Computed values

| formula | space group | system | method | cell volume per atom [Å³ per atom] |
|---|---|---|---|---|
| CuAlMo₂Se₈ | #3 | - | PET-MAD-S 1.6 (machine-learned potential) | 20.6 |
| SiGe | R-3m | -2% uniaxial strain along [11-20] | Tersoff (force field) | 21.0 |